r2SCAN run on CaMgCu2As2 in R-3m finished: enthalpy of formation = -0.70 eV atom⁻¹
r2SCAN run on Ir₄B in #6 finished: enthalpy of formation = 0.09 eV atom⁻¹
r2SCAN run on Cr₅Ta₄B₈ in #87, non-spin-polarized finished: enthalpy of formation = -0.49 eV atom⁻¹
r2SCAN run on W2Fe6C in Pmmm finished: enthalpy of formation = 0.07 eV atom⁻¹
r2SCAN+rVV10 run on AlHg₃CuO₅ in #14 finished: enthalpy of formation = -1.15 eV atom⁻¹
r2SCAN run on Ga₂InLaO₆ in #15 finished: enthalpy of formation = -2.48 eV atom⁻¹
r2SCAN+rVV10 run on SiP2N4S in P21 finished: enthalpy of formation = -0.63 eV atom⁻¹
r2SCAN run on Au₅RbCs₄ in #123 finished: enthalpy of formation = -0.36 eV atom⁻¹
r2SCAN+U run on TiInO₃ in #14 finished: enthalpy of formation = -2.61 eV atom⁻¹
r2SCAN run on Sn₂HgFe in #164 finished: enthalpy of formation = 0.10 eV atom⁻¹
r2SCAN+U run on Mn2MoO6 in P2/c finished: enthalpy of formation = -1.97 eV atom⁻¹
r2SCAN run on YPO4 in I41/a finished: enthalpy of formation = -3.23 eV atom⁻¹